Relaxed structures from a DFT study of the reaction ZrCp(NMe2)3 → Zr(C5H5)(NMe2)2* + NMe2* (dissociative adsorption) on bare α-quartz SiO2(0001), closed by siloxane bridges

They can include metastable forms, forms that only their symmetry keeps from distorting, and reference structures, such as a clean host or a free molecule. Many lattices were held, and may come from another functional. Learned potentials proposed many of the starting structures, and made any amorphous part.

A slab (11 C, 37 H, 3 N, 77 O, 35 Si and 1 Zr atoms), relaxed in r2SCAN+rVV10 with the first 56 atoms held:
164
Lattice="12.8783 0 0 -6.4392 11.153 0 0 0 30" pbc="T T F"
O 4.898 0.035 6
H 0.004 0.703 6.009
O 0.299 1.628 6
H 8.283 2.296 6.009
O 8.578 3.222 6
H 3.683 3.89 6.009
O 3.978 4.815 6
H -0.916 5.483 6.009
O -0.621 6.408 6
H 7.363 7.076 6.009
O 7.658 8.001 6
H 2.764 8.669 6.009
O 3.058 9.595 6
H -1.836 10.263 6.009
H 6.634 0.006 6.192
H 2.035 1.599 6.192
H 10.314 3.192 6.192
H 5.714 4.786 6.192
H 1.115 6.379 6.192
H -3.484 7.972 6.192
H 4.794 9.565 6.192
O 7.541 0.274 6.441
O 2.942 1.867 6.441
O -1.658 3.46 6.441
O 6.621 5.054 6.441
O 2.022 6.647 6.441
O -2.578 8.24 6.441
O 5.701 9.833 6.441
Si 4.106 0.968 7.098
Si -0.493 2.562 7.098
Si 7.786 4.155 7.098
Si 3.186 5.748 7.098
Si -1.413 7.342 7.098
Si 6.866 8.935 7.098
Si 2.267 10.528 7.098
O 9.677 0.514 7.697
O 5.077 2.107 7.697
O 0.478 3.7 7.697
O 8.757 5.293 7.697
O 4.157 6.887 7.697
O -0.442 8.48 7.697
O -5.042 10.073 7.697
O -0.869 1.538 8.291
O 7.41 3.131 8.291
O 2.81 4.724 8.291
O -1.789 6.317 8.291
O 6.49 7.911 8.291
O 1.891 9.504 8.291
O -2.709 11.097 8.291
Si 10.744 0.739 8.89
Si 6.144 2.333 8.89
Si 1.545 3.926 8.89
Si -3.054 5.519 8.89
Si 5.224 7.113 8.89
Si 0.625 8.706 8.89
Si -3.974 10.299 8.89
O 10.227 4.063 9.447
O 4.703 10.435 9.448
O 6.54 0.877 9.453
O 1.95 2.472 9.451
O 5.627 5.659 9.453
O 1.024 7.251 9.454
O -3.58 8.844 9.458
O 10.157 1.571 10.138
O 5.563 3.169 10.139
O 0.955 4.759 10.136
O -3.643 6.35 10.137
O 4.629 7.944 10.135
O 0.033 9.539 10.135
O -4.566 11.134 10.134
Si 1.862 1.483 10.714
Si 10.142 3.076 10.712
Si 5.547 4.672 10.72
Si 0.942 6.261 10.718
Si -3.659 7.852 10.722
Si 4.619 9.446 10.712
Si 0.019 11.041 10.717
O 7.703 0.244 11.685
O 0.546 1.597 11.658
O 3.105 1.836 11.686
O 8.824 3.183 11.653
O -1.494 3.437 11.683
O 4.225 4.772 11.66
O 6.781 5.042 11.696
O -0.371 6.365 11.668
O 2.186 6.621 11.686
O 7.91 7.952 11.677
O -2.41 8.212 11.684
O 3.308 9.557 11.663
O 5.867 9.803 11.677
O -1.294 11.147 11.667
Si 7.83 0.321 13.301
Si 0.503 1.439 13.283
Si 3.229 1.911 13.302
Si 8.78 3.029 13.277
Si -1.373 3.508 13.299
Si 4.183 4.619 13.284
Si 6.905 5.106 13.316
Si -0.414 6.214 13.294
Si 2.31 6.694 13.302
Si 7.868 7.802 13.305
Si -2.285 8.287 13.3
Si 3.266 9.402 13.288
Si 5.995 9.879 13.291
Si -1.333 10.995 13.293
O 8.864 1.478 13.697
O 4.261 3.068 13.704
O -0.34 4.662 13.71
O 7.946 6.252 13.723
O 3.346 7.849 13.703
O -1.254 9.443 13.707
O -5.854 11.039 13.689
O -0.845 2.089 13.848
O 7.427 3.674 13.834
O 6.515 8.463 13.85
O 3.757 0.495 13.855
O 6.376 0.602 13.934
O 1.774 2.194 13.931
O 10.048 3.79 13.923
O 2.836 5.274 13.85
O 5.445 5.385 13.932
O -1.761 6.87 13.853
O 0.857 6.973 13.935
O -3.738 8.571 13.93
O 1.921 10.058 13.851
O 4.542 10.158 13.928
H -4.646 9.932 15.919
H 6.201 3.243 16.006
H 3.991 6.116 16.139
H 4.725 8.683 16.052
H 8.495 3.953 16.206
H -3.025 8.175 16.56
H 6.584 9.876 16.567
C -5.245 9.699 16.812
C 5.96 3.784 16.933
H 4.92 4.111 16.868
C 4.575 8.101 16.949
C 4.184 6.746 16.996
C 8.231 4.455 17.148
N 6.849 4.906 17.151
H 8.927 5.291 17.266
N 7.849 8.339 17.261
C -3.607 8.131 17.494
H -4.953 10.428 17.587
H 6.029 3.048 17.754
Zr 6.581 6.821 17.927
H 8.429 3.742 17.967
H -3.417 7.164 17.969
H -3.2 8.902 18.169
C 4.761 8.55 18.281
C 4.128 6.352 18.355
H 5.078 9.54 18.581
H 3.879 5.365 18.725
C 4.48 7.469 19.15
N 7.425 6.481 19.788
H 6.912 4.448 19.88
H 7.971 8.489 20.075
H 4.539 7.488 20.23
C 7.218 5.264 20.542
C 7.837 7.567 20.65
H 8.139 4.952 21.061
H -4.085 7.341 21.15
H 6.44 5.383 21.317
H 7.1 7.77 21.448

A slab (11 C, 37 H, 3 N, 77 O, 35 Si and 1 Zr atoms), relaxed in r2SCAN+rVV10 with the first 56 atoms held:
164
Lattice="12.8783 0 0 -6.4392 11.153 0 0 0 30" pbc="T T F"
O 4.898 0.035 6
H 0.004 0.703 6.009
O 0.299 1.628 6
H 8.283 2.296 6.009
O 8.578 3.222 6
H 3.683 3.89 6.009
O 3.978 4.815 6
H -0.916 5.483 6.009
O -0.621 6.408 6
H 7.363 7.076 6.009
O 7.658 8.001 6
H 2.764 8.669 6.009
O 3.058 9.595 6
H -1.836 10.263 6.009
H 6.634 0.006 6.192
H 2.035 1.599 6.192
H 10.314 3.192 6.192
H 5.714 4.786 6.192
H 1.115 6.379 6.192
H -3.484 7.972 6.192
H 4.794 9.565 6.192
O 7.541 0.274 6.441
O 2.942 1.867 6.441
O -1.658 3.46 6.441
O 6.621 5.054 6.441
O 2.022 6.647 6.441
O -2.578 8.24 6.441
O 5.701 9.833 6.441
Si 4.106 0.968 7.098
Si -0.493 2.562 7.098
Si 7.786 4.155 7.098
Si 3.186 5.748 7.098
Si -1.413 7.342 7.098
Si 6.866 8.935 7.098
Si 2.267 10.528 7.098
O 9.677 0.514 7.697
O 5.077 2.107 7.697
O 0.478 3.7 7.697
O 8.757 5.293 7.697
O 4.157 6.887 7.697
O -0.442 8.48 7.697
O -5.042 10.073 7.697
O -0.869 1.538 8.291
O 7.41 3.131 8.291
O 2.81 4.724 8.291
O -1.789 6.317 8.291
O 6.49 7.911 8.291
O 1.891 9.504 8.291
O -2.709 11.097 8.291
Si 10.744 0.739 8.89
Si 6.144 2.333 8.89
Si 1.545 3.926 8.89
Si -3.054 5.519 8.89
Si 5.224 7.113 8.89
Si 0.625 8.706 8.89
Si -3.974 10.299 8.89
O 6.515 0.863 9.439
O 10.244 4.057 9.416
O 0.999 7.238 9.433
O -3.568 8.837 9.428
O 4.696 10.438 9.449
O 1.933 2.466 9.453
O 5.681 5.702 9.535
O 10.143 1.563 10.131
O 0.951 4.753 10.14
O -3.64 6.34 10.142
O 4.593 7.957 10.112
O 0.014 9.524 10.134
O -4.575 11.121 10.137
O 5.625 3.197 10.154
Si 1.838 1.472 10.711
Si 10.119 3.075 10.677
Si 0.906 6.261 10.703
Si -3.668 7.852 10.693
Si 4.595 9.445 10.706
Si -0.009 11.03 10.702
Si 5.592 4.692 10.81
O 8.774 3.2 11.571
O 4.145 4.756 11.593
O -0.416 6.342 11.65
O 7.886 7.978 11.618
O 7.683 0.212 11.662
O 0.519 1.581 11.657
O 3.076 1.816 11.691
O -1.523 3.424 11.661
O 2.13 6.683 11.67
O -2.424 8.225 11.662
O 3.291 9.541 11.672
O 5.838 9.818 11.673
O -1.315 11.145 11.663
O 6.664 5.029 11.95
Si 8.704 3.02 13.184
Si 4.089 4.632 13.206
Si 7.838 7.785 13.236
Si 7.825 0.31 13.27
Si 0.464 1.434 13.28
Si 3.198 1.912 13.301
Si -1.433 3.502 13.274
Si -0.48 6.212 13.275
Si 2.233 6.694 13.283
Si -2.327 8.306 13.274
Si 3.238 9.376 13.292
Si 5.966 9.865 13.282
Si -1.345 11.003 13.288
O 8.877 1.466 13.608
O 4.205 3.092 13.69
O -0.424 4.666 13.718
Si 6.82 5.097 13.707
O 7.961 6.262 13.678
O 3.281 7.826 13.728
O -1.29 9.449 13.709
O -5.904 11.035 13.708
O -0.885 2.095 13.841
O 7.343 3.543 13.808
O 2.703 5.234 13.769
O -1.823 6.882 13.838
O 6.49 8.44 13.814
O 3.758 0.514 13.874
O 6.378 0.596 13.924
O 1.74 2.172 13.938
O 9.971 3.785 13.853
O 0.783 6.979 13.924
O -3.789 8.595 13.88
O 1.904 10.055 13.856
O 4.518 10.112 13.95
O 5.247 5.445 13.964
H 9.056 5.62 15.612
N 7.003 5.118 15.772
H 3.927 6.036 15.883
H 4.768 8.56 15.873
H -4.619 9.887 15.887
H 8.751 3.918 16.042
H 5.218 3.998 15.984
H 6.708 3.048 16.2
C 8.413 4.95 16.181
C 6.232 4.019 16.38
H 6.57 9.715 16.373
H -2.974 8.238 16.55
C 4.665 7.939 16.749
C -5.28 9.576 16.706
C 4.219 6.602 16.753
N 7.855 8.2 17.088
H 8.569 5.151 17.262
C -3.61 8.065 17.431
H 6.155 4.117 17.485
Zr 6.677 6.562 17.472
H -5.097 10.259 17.552
H -3.381 7.072 17.827
C 4.246 6.136 18.089
C 4.968 8.304 18.086
H -3.322 8.8 18.198
H 3.972 5.144 18.424
H 5.341 9.264 18.413
C 4.698 7.191 18.915
H 7.742 3.8 18.958
N 7.52 5.878 19.251
C 7.767 4.547 19.757
H 7.487 7.872 19.93
H 4.839 7.144 19.985
H 8.76 4.482 20.232
C 7.661 6.859 20.308
H 7.028 4.244 20.519
H 8.676 6.839 20.735
H 6.956 6.684 21.14

A slab (11 C, 37 H, 3 N, 77 O, 35 Si and 1 Zr atoms), relaxed in r2SCAN+rVV10 with the first 56 atoms held:
164
Lattice="12.8783 0 0 -6.4392 11.153 0 0 0 30" pbc="T T F"
O 4.898 0.035 6
H 0.004 0.703 6.009
O 0.299 1.628 6
H 8.283 2.296 6.009
O 8.578 3.222 6
H 3.683 3.89 6.009
O 3.978 4.815 6
H -0.916 5.483 6.009
O -0.621 6.408 6
H 7.363 7.076 6.009
O 7.658 8.001 6
H 2.764 8.669 6.009
O 3.058 9.595 6
H -1.836 10.263 6.009
H 6.634 0.006 6.192
H 2.035 1.599 6.192
H 10.314 3.192 6.192
H 5.714 4.786 6.192
H 1.115 6.379 6.192
H -3.484 7.972 6.192
H 4.794 9.565 6.192
O 7.541 0.274 6.441
O 2.942 1.867 6.441
O -1.658 3.46 6.441
O 6.621 5.054 6.441
O 2.022 6.647 6.441
O -2.578 8.24 6.441
O 5.701 9.833 6.441
Si 4.106 0.968 7.098
Si -0.493 2.562 7.098
Si 7.786 4.155 7.098
Si 3.186 5.748 7.098
Si -1.413 7.342 7.098
Si 6.866 8.935 7.098
Si 2.267 10.528 7.098
O 9.677 0.514 7.697
O 5.077 2.107 7.697
O 0.478 3.7 7.697
O 8.757 5.293 7.697
O 4.157 6.887 7.697
O -0.442 8.48 7.697
O -5.042 10.073 7.697
O -0.869 1.538 8.291
O 7.41 3.131 8.291
O 2.81 4.724 8.291
O -1.789 6.317 8.291
O 6.49 7.911 8.291
O 1.891 9.504 8.291
O -2.709 11.097 8.291
Si 10.744 0.739 8.89
Si 6.144 2.333 8.89
Si 1.545 3.926 8.89
Si -3.054 5.519 8.89
Si 5.224 7.113 8.89
Si 0.625 8.706 8.89
Si -3.974 10.299 8.89
O 6.507 0.86 9.439
O 10.249 4.055 9.405
O 0.999 7.237 9.428
O -3.587 8.833 9.435
O 4.698 10.438 9.448
O 1.934 2.466 9.453
O 5.686 5.705 9.539
O 10.143 1.561 10.131
O 0.952 4.753 10.141
O -3.635 6.334 10.147
O 4.588 7.956 10.11
O 0.012 9.522 10.135
O -4.575 11.122 10.137
O 5.639 3.202 10.16
Si 1.836 1.473 10.71
Si 10.12 3.076 10.667
Si 0.904 6.262 10.699
Si -3.677 7.845 10.698
Si 4.596 9.444 10.702
Si -0.014 11.028 10.701
Si 5.603 4.699 10.819
O 8.769 3.206 11.551
O 4.148 4.759 11.591
O -0.421 6.345 11.643
O 7.881 7.938 11.633
O 7.679 0.213 11.659
O 0.516 1.583 11.654
O 3.073 1.814 11.692
O -1.524 3.425 11.653
O 2.125 6.69 11.667
O -2.43 8.237 11.657
O 3.292 9.544 11.669
O 5.843 9.811 11.668
O -1.318 11.142 11.666
O 6.663 5.056 11.967
Si 8.697 3.025 13.164
Si 4.081 4.639 13.204
Si 7.824 0.315 13.265
Si 0.458 1.438 13.276
Si 3.193 1.916 13.301
Si -1.441 3.505 13.265
Si -0.488 6.214 13.267
Si 2.225 6.7 13.28
Si 7.827 7.765 13.253
Si -2.334 8.311 13.268
Si 3.236 9.38 13.288
Si 5.967 9.865 13.276
Si -1.348 11.007 13.291
O 8.879 1.472 13.593
O 4.197 3.099 13.687
O -0.432 4.67 13.712
Si 6.804 5.085 13.743
O 3.272 7.831 13.729
O -1.302 9.454 13.719
O -5.908 11.039 13.703
O -0.891 2.1 13.836
O 7.325 3.528 13.777
O 9.961 3.793 13.833
O 2.691 5.239 13.764
O 7.941 6.258 13.755
O -1.831 6.885 13.829
O 6.484 8.443 13.818
O 3.758 0.521 13.879
O 6.378 0.597 13.924
O 1.734 2.173 13.939
O 0.773 6.985 13.92
O -3.797 8.594 13.872
O 1.903 10.061 13.854
O 4.518 10.117 13.941
O 5.23 5.457 13.968
H 9.047 5.292 15.706
N 6.943 5.015 15.805
H -4.56 9.944 15.798
H 6.35 2.97 15.899
H 3.952 6.199 15.858
H 4.809 8.72 15.909
H 8.547 3.611 15.963
H 5.024 4.138 16.05
C 8.322 4.654 16.211
H -3.069 7.957 16.173
C 6.062 3.943 16.315
H 6.679 9.917 16.461
C 4.259 6.739 16.739
C -5.162 9.655 16.668
C 4.713 8.072 16.767
N 7.85 8.241 16.949
C -3.623 7.88 17.115
H 8.464 4.735 17.303
H 6.127 3.849 17.411
Zr 6.7 6.634 17.414
H -3.512 6.852 17.484
H -4.817 10.257 17.524
H -3.135 8.533 17.855
C 4.307 6.232 18.063
C 5.047 8.393 18.108
H 4.033 5.231 18.371
H 5.441 9.338 18.458
C 4.782 7.26 18.911
N 7.504 6.033 19.242
H 6.533 4.16 19.339
H -4.462 7.897 19.616
C 7.027 4.89 19.987
H 4.942 7.182 19.978
C 8.106 6.993 20.145
H 7.856 4.367 20.489
H 8.993 6.572 20.645
H 6.304 5.177 20.773
H 7.404 7.298 20.942

A slab (11 C, 37 H, 3 N, 77 O, 35 Si and 1 Zr atoms), relaxed in r2SCAN+rVV10 with the first 56 atoms held:
164
Lattice="12.8783 0 0 -6.4392 11.153 0 0 0 30" pbc="T T F"
O 4.898 0.035 6
H 0.004 0.703 6.009
O 0.299 1.628 6
H 8.283 2.296 6.009
O 8.578 3.222 6
H 3.683 3.89 6.009
O 3.978 4.815 6
H -0.916 5.483 6.009
O -0.621 6.408 6
H 7.363 7.076 6.009
O 7.658 8.001 6
H 2.764 8.669 6.009
O 3.058 9.595 6
H -1.836 10.263 6.009
H 6.634 0.006 6.192
H 2.035 1.599 6.192
H 10.314 3.192 6.192
H 5.714 4.786 6.192
H 1.115 6.379 6.192
H -3.484 7.972 6.192
H 4.794 9.565 6.192
O 7.541 0.274 6.441
O 2.942 1.867 6.441
O -1.658 3.46 6.441
O 6.621 5.054 6.441
O 2.022 6.647 6.441
O -2.578 8.24 6.441
O 5.701 9.833 6.441
Si 4.106 0.968 7.098
Si -0.493 2.562 7.098
Si 7.786 4.155 7.098
Si 3.186 5.748 7.098
Si -1.413 7.342 7.098
Si 6.866 8.935 7.098
Si 2.267 10.528 7.098
O 9.677 0.514 7.697
O 5.077 2.107 7.697
O 0.478 3.7 7.697
O 8.757 5.293 7.697
O 4.157 6.887 7.697
O -0.442 8.48 7.697
O -5.042 10.073 7.697
O -0.869 1.538 8.291
O 7.41 3.131 8.291
O 2.81 4.724 8.291
O -1.789 6.317 8.291
O 6.49 7.911 8.291
O 1.891 9.504 8.291
O -2.709 11.097 8.291
Si 10.744 0.739 8.89
Si 6.144 2.333 8.89
Si 1.545 3.926 8.89
Si -3.054 5.519 8.89
Si 5.224 7.113 8.89
Si 0.625 8.706 8.89
Si -3.974 10.299 8.89
O 10.384 4.065 9.299
O 6.573 0.887 9.426
O 1.94 2.464 9.406
O 1.001 7.221 9.366
O 4.756 10.466 9.457
O -3.798 8.819 9.569
O 5.74 5.745 9.671
O 5.342 3.19 9.979
O 10.161 1.604 10.129
O 4.543 7.983 10.074
O -4.559 11.152 10.122
O 1.029 4.779 10.174
O -3.604 6.318 10.169
O 0.097 9.551 10.166
Si 10.278 3.143 10.599
Si 1.868 1.495 10.675
Si 0.918 6.31 10.682
Si 4.644 9.456 10.699
Si 0.063 11.073 10.702
Si 5.38 4.582 10.78
Si -3.696 7.793 10.837
O 8.966 3.553 11.447
O 3.952 5.008 11.465
O 5.181 0.082 11.628
O 7.739 0.376 11.64
O 0.559 1.604 11.621
O 3.111 1.878 11.628
O -1.331 3.442 11.559
O -0.444 6.418 11.567
O -2.398 8.375 11.626
O 5.952 9.686 11.633
O 2.065 6.919 11.659
O 3.359 9.71 11.662
O 8.066 7.527 12.027
O 6.253 4.159 12.099
Si 8.906 3.578 13.061
Si 3.939 4.937 13.092
Si 7.856 0.701 13.22
Si 0.539 1.453 13.241
Si 3.22 2.063 13.226
Si -1.189 3.59 13.167
Si -0.503 6.344 13.198
Si -2.278 8.491 13.241
Si 6.084 9.885 13.237
Si 2.14 7.019 13.275
Si 3.298 9.689 13.291
Si -1.287 11.15 13.255
O 8.638 2.052 13.52
O 4.061 3.381 13.525
O -0.214 4.8 13.593
O -5.767 11.059 13.623
O 7.975 4.705 13.664
O -1.867 6.997 13.748
Si 7.988 7.84 13.661
O -1.188 9.597 13.674
O 3.85 0.72 13.846
O -0.782 2.165 13.798
O 10.279 3.995 13.775
Si 6.392 4.522 13.765
O 2.642 5.571 13.773
O 5.226 5.669 13.781
O 3.141 8.16 13.773
O -3.693 8.948 13.837
O 6.391 0.817 13.873
O 1.773 2.254 13.894
O 0.665 7.248 13.86
O 6.55 8.526 13.914
O 4.664 10.297 13.874
O 2.118 10.577 13.899
O 8.165 6.816 14.856
N 6.239 3.74 15.278
H 8.308 3.407 15.624
H 4.238 4.291 15.743
H -2.336 5.844 15.917
H 7.266 2.009 15.981
H 4.598 2.566 15.968
C 7.336 3.104 16.003
C 5.008 3.582 16.043
H -2.729 10.423 16.039
H 5.375 6.53 16.259
H -4.416 10.013 16.296
H 10.475 4.139 16.359
H 6.082 9.089 16.546
C -3.421 9.944 16.746
C -2.348 5.154 16.776
H -0.964 8.898 16.815
Zr 8.453 7.045 16.868
H 7.294 3.423 17.049
N -3.043 8.568 17.001
H 5.225 3.77 17.099
C 5.917 6.94 17.101
C 6.307 8.295 17.246
H -1.38 5.26 17.29
C -1.698 8.502 17.536
N 9.411 5.434 17.662
H -3.418 10.544 17.672
H -1.418 7.474 17.772
C 6.42 6.228 18.211
H 9.295 3.459 18.392
H 6.312 5.168 18.392
C 7.042 8.419 18.45
H -1.6 9.097 18.459
C 9.351 4.498 18.755
H 7.488 9.325 18.834
C 7.123 7.138 19.04
H -2.629 4.566 19.388
H 8.48 4.688 19.383
H 7.638 6.897 19.96

A slab (11 C, 37 H, 3 N, 77 O, 35 Si and 1 Zr atoms), relaxed in r2SCAN+rVV10 with the first 56 atoms held:
164
Lattice="12.8783 0 0 -6.4392 11.153 0 0 0 30" pbc="T T F"
O 4.898 0.035 6
H 0.004 0.703 6.009
O 0.299 1.628 6
H 8.283 2.296 6.009
O 8.578 3.221 6
H 3.683 3.89 6.009
O 3.978 4.815 6
H -0.916 5.483 6.009
O -0.621 6.408 6
H 7.363 7.076 6.009
O 7.658 8.001 6
H 2.764 8.669 6.009
O 3.058 9.595 6
H -1.836 10.263 6.009
H 6.634 0.006 6.192
H 2.035 1.599 6.192
H 10.314 3.192 6.192
H 5.714 4.786 6.192
H 1.115 6.379 6.192
H -3.484 7.972 6.192
H 4.794 9.565 6.192
O 7.541 0.274 6.441
O 2.942 1.867 6.441
O -1.658 3.46 6.441
O 6.621 5.053 6.441
O 2.022 6.647 6.441
O -2.578 8.24 6.441
O 5.701 9.833 6.441
Si 4.106 0.968 7.098
Si -0.493 2.562 7.098
Si 7.786 4.155 7.098
Si 3.187 5.748 7.098
Si -1.413 7.341 7.098
Si 6.866 8.935 7.098
Si 2.267 10.528 7.098
O 9.677 0.513 7.697
O 5.077 2.107 7.697
O 0.478 3.7 7.697
O 8.757 5.293 7.697
O 4.157 6.887 7.697
O -0.442 8.48 7.697
O -5.042 10.073 7.697
O -0.869 1.538 8.291
O 7.41 3.131 8.291
O 2.81 4.724 8.291
O -1.789 6.317 8.291
O 6.49 7.911 8.291
O 1.891 9.504 8.291
O -2.709 11.097 8.291
Si 10.744 0.739 8.89
Si 6.144 2.333 8.89
Si 1.545 3.926 8.89
Si -3.054 5.519 8.89
Si 5.225 7.113 8.89
Si 0.625 8.706 8.89
Si -3.974 10.299 8.89
O 6.542 0.877 9.452
O 1.943 2.471 9.453
O 10.222 4.064 9.45
O 5.626 5.66 9.456
O 1.025 7.251 9.451
O -3.575 8.845 9.453
O 4.707 10.438 9.45
O 10.153 1.571 10.135
O 5.557 3.168 10.135
O 0.954 4.759 10.134
O -3.642 6.353 10.136
O 4.633 7.947 10.134
O 0.036 9.539 10.136
O -4.565 11.132 10.135
Si 1.86 1.481 10.716
Si 10.139 3.074 10.714
Si 5.544 4.67 10.721
Si 0.941 6.261 10.715
Si -3.657 7.856 10.718
Si 4.623 9.45 10.715
Si 0.021 11.041 10.716
O 7.705 0.249 11.685
O 0.547 1.585 11.666
O 3.105 1.839 11.685
O 8.825 3.177 11.661
O -1.492 3.431 11.679
O 4.226 4.776 11.665
O 6.785 5.027 11.694
O -0.373 6.368 11.662
O 2.184 6.617 11.685
O 7.909 7.962 11.667
O -2.414 8.218 11.687
O 3.309 9.56 11.662
O 5.867 9.809 11.685
O -1.293 11.146 11.665
Si 7.831 0.321 13.3
Si 0.505 1.434 13.292
Si 3.229 1.916 13.3
Si 8.781 3.027 13.286
Si -1.368 3.506 13.294
Si 4.187 4.626 13.291
Si 6.91 5.1 13.313
Si -0.414 6.215 13.287
Si 2.309 6.693 13.301
Si 7.867 7.803 13.293
Si -2.29 8.289 13.303
Si 3.265 9.403 13.287
Si 5.991 9.879 13.301
Si -1.335 10.995 13.29
O 8.863 1.476 13.707
O 4.261 3.073 13.702
O -0.339 4.663 13.703
O 7.949 6.253 13.705
O 3.342 7.851 13.697
O -1.258 9.445 13.709
O -5.856 11.036 13.71
O 7.433 3.676 13.849
O -1.76 6.871 13.847
O 6.518 8.461 13.849
O 1.917 10.056 13.848
O 3.758 0.5 13.852
O 6.377 0.599 13.93
O -0.843 2.09 13.85
O 1.775 2.195 13.932
O 10.055 3.787 13.92
O 2.837 5.277 13.855
O 5.454 5.386 13.932
O 0.855 6.974 13.931
O -3.743 8.566 13.938
O 4.537 10.157 13.933
H 5.516 2.282 15.817
H -2.88 5.487 15.751
H 4.96 7.681 15.772
H 7.146 2.558 16.43
H 8.962 6.738 16.44
H 4.432 6.146 16.463
C 6.098 2.474 16.729
H 9.854 3.164 16.678
C -3.328 5.85 16.685
C 4.886 7.111 16.707
H 7.016 8.771 16.702
H 3.621 3.428 16.871
N 8.716 4.836 17.295
N 6.189 6.924 17.312
H 5.992 1.586 17.378
N 5.653 3.683 17.389
H -2.501 6.156 17.35
H 4.199 7.66 17.376
C 9.475 3.642 17.596
C 6.81 8.193 17.618
C 4.257 3.589 17.758
H 8.857 2.9 18.116
H 7.768 8.05 18.131
H 10.349 3.855 18.236
H 3.911 4.51 18.238
Zr 6.869 5.166 18.152
H 6.175 8.823 18.266
H 4.063 2.754 18.454
H 8.58 6.81 20.342
H 8.93 4.153 20.416
C 7.978 4.665 20.429
C 7.792 6.069 20.391
C 6.404 6.327 20.426
H 5.937 7.303 20.407
H 6.504 2.994 20.519
C 6.705 4.056 20.486
H 4.659 4.944 20.525
C 5.73 5.085 20.48

A slab (11 C, 37 H, 3 N, 77 O, 35 Si and 1 Zr atoms), relaxed in r2SCAN+rVV10 with the first 56 atoms held:
164
Lattice="12.8783 0 0 -6.4392 11.153 0 0 0 30" pbc="T T F"
O 4.898 0.035 6
H 0.004 0.703 6.009
O 0.299 1.628 6
H 8.283 2.296 6.009
O 8.578 3.221 6
H 3.683 3.89 6.009
O 3.978 4.815 6
H -0.916 5.483 6.009
O -0.621 6.408 6
H 7.363 7.076 6.009
O 7.658 8.001 6
H 2.764 8.669 6.009
O 3.058 9.595 6
H -1.836 10.263 6.009
H 6.634 0.006 6.192
H 2.035 1.599 6.192
H 10.314 3.192 6.192
H 5.714 4.786 6.192
H 1.115 6.379 6.192
H -3.484 7.972 6.192
H 4.794 9.565 6.192
O 7.541 0.274 6.441
O 2.942 1.867 6.441
O -1.658 3.46 6.441
O 6.621 5.053 6.441
O 2.022 6.647 6.441
O -2.578 8.24 6.441
O 5.701 9.833 6.441
Si 4.106 0.968 7.098
Si -0.493 2.562 7.098
Si 7.786 4.155 7.098
Si 3.187 5.748 7.098
Si -1.413 7.341 7.098
Si 6.866 8.935 7.098
Si 2.267 10.528 7.098
O 9.677 0.513 7.697
O 5.077 2.107 7.697
O 0.478 3.7 7.697
O 8.757 5.293 7.697
O 4.157 6.887 7.697
O -0.442 8.48 7.697
O -5.042 10.073 7.697
O -0.869 1.538 8.291
O 7.41 3.131 8.291
O 2.81 4.724 8.291
O -1.789 6.317 8.291
O 6.49 7.911 8.291
O 1.891 9.504 8.291
O -2.709 11.097 8.291
Si 10.744 0.739 8.89
Si 6.144 2.333 8.89
Si 1.545 3.926 8.89
Si -3.054 5.519 8.89
Si 5.225 7.113 8.89
Si 0.625 8.706 8.89
Si -3.974 10.299 8.89
O 5.631 5.659 9.448
O 4.707 10.437 9.45
O 6.541 0.878 9.455
O 1.945 2.472 9.452
O 10.223 4.064 9.45
O 1.021 7.25 9.451
O -3.574 8.846 9.457
O 10.155 1.571 10.136
O 5.558 3.169 10.136
O 0.951 4.758 10.134
O -3.64 6.353 10.137
O 4.635 7.945 10.136
O 0.037 9.539 10.136
O -4.57 11.132 10.132
Si 1.859 1.48 10.715
Si 10.141 3.074 10.714
Si 5.547 4.673 10.715
Si 0.937 6.26 10.715
Si -3.655 7.855 10.72
Si 4.624 9.449 10.714
Si 0.022 11.041 10.719
O 7.706 0.249 11.687
O 0.546 1.589 11.664
O 3.104 1.832 11.683
O 8.826 3.179 11.66
O -1.493 3.434 11.683
O 4.229 4.788 11.657
O 6.788 5.035 11.687
O -0.376 6.366 11.666
O 2.181 6.617 11.682
O 7.911 7.956 11.67
O -2.412 8.215 11.691
O 3.309 9.562 11.66
O 5.868 9.807 11.684
O -1.289 11.144 11.671
Si 7.831 0.32 13.302
Si 0.508 1.437 13.29
Si 3.232 1.911 13.298
Si 8.783 3.027 13.285
Si -1.369 3.506 13.299
Si 4.187 4.625 13.281
Si 6.909 5.102 13.305
Si -0.416 6.213 13.291
Si 2.308 6.691 13.297
Si 7.868 7.805 13.296
Si -2.287 8.288 13.308
Si 3.267 9.403 13.285
Si 5.993 9.881 13.301
Si -1.333 10.994 13.298
O 8.863 1.477 13.708
O 4.269 3.071 13.679
O -0.337 4.661 13.706
O 7.943 6.254 13.717
O 3.342 7.849 13.689
O -1.254 9.442 13.713
O -5.854 11.038 13.705
O -0.842 2.089 13.85
O 7.429 3.676 13.84
O 2.837 5.273 13.847
O 1.92 10.055 13.85
O 3.758 0.496 13.852
O 6.379 0.602 13.936
O 1.779 2.2 13.929
O 10.053 3.789 13.925
O 5.454 5.381 13.932
O -1.762 6.868 13.855
O 0.856 6.972 13.933
O 6.52 8.464 13.85
O -3.742 8.565 13.94
O 4.538 10.158 13.931
H 4.788 7.428 15.712
H 5.817 2.669 15.759
H 3.321 3.564 16.234
H 8.926 4.715 16.197
H 2.649 6.427 16.445
H 8.024 3.232 16.559
C 5.302 2.644 16.71
H 6.22 7.25 16.73
C 5.134 7.375 16.753
C 3.988 3.107 16.954
C 8.474 4.12 17.007
H 4.913 8.348 17.224
N 4.502 6.286 17.471
C 3.064 6.429 17.467
H 8.516 6.735 17.519
H 9.303 3.793 17.659
N 7.494 4.887 17.737
C 5.822 2.142 17.93
H 2.752 7.375 17.939
H 2.583 5.615 18.02
H 6.809 1.725 18.076
C 3.703 2.906 18.325
Zr 5.514 4.69 18.296
C 8.114 6.075 18.307
H 2.781 3.162 18.832
C 4.835 2.302 18.927
H 7.394 6.656 18.893
H 8.952 5.815 18.974
H 4.928 2.029 19.969
N 5.525 5.223 20.296
H 4.104 6.761 20.269
H 6.981 3.754 20.679
C 4.715 6.202 20.982
C 6.355 4.477 21.216
H 5.339 6.928 21.532
H 4.041 5.738 21.723
H 7.035 5.141 21.775
H 5.762 3.918 21.961
